{"compound": "diamond cubic Si", "space_group": "Fd-3m", "system": "Al on Si's site next to B on Si's site, charge -1, spin 1/2, about C3v symmetry, nucleus: Si with 4 Si at 2.36 to 2.37 Å, 6.44 Å from the atom with the most spin, mean of 3 alike", "method": "DD-PBE0 on HSE06 geometries", "remark": "probably depends on the cell's size", "local spin population from Voronoi analysis [electrons]": 0.011}